Crystal  Symmetry  Case  Theory  Remark  Result
MgPb2Ge2S5  R3m  -  optB86b-vdW  doubtful: it includes the strain energy of another functional's geometry  energy of formation -0.7 eV per atom
ScZrIr2  Fm-3m  -  SevenNet-l3i5 (machine-learned potential)  without LO-TO splitting  top optical phonon 194 cm⁻¹
LaPtZnAl2  I4mm  -  vdW-DF-C09  -  density of states within about 0.2 eV of the Fermi level 0.567 states/eV per atom
VRh  Pm-3m  -  hybrid DFT (HSE06)  without LO-TO splitting  top optical phonon 187 cm⁻¹
BaAcO2Br  I4mm  -  HISS  -  calculated band gap 4.7 eV
ZnIn2SnN4  I-4  -  hybrid DFT (HSE06)  -  energy of formation 0.1 eV per atom
Ag2ScF5  Immm  pressurized to 6 GPa  HSE06+BSE  -  binding energy of the lowest direct exciton 1.274 eV
GaAl3N4  R3m  -  DFT (r2SCAN)  -  volume 11 Å³ per atom
Rb2VCl3F  Immm  +2.4% uniaxial strain along [001]  mBEEF  not the ground state  largest spin moment on one atom 2.701 μB
ordered Sn0.375Ge0.625  Cm  -  hybrid DFT (HSE06)  -  volume 27 Å³ per atom
LiYPdSn  F-43m  -  PET-OMat-S (machine-learned potential)  -  energy of formation -0.8 eV per atom
Ba2MgO2I2  I4/mmm  -  LAK  -  volume 27 Å³ per atom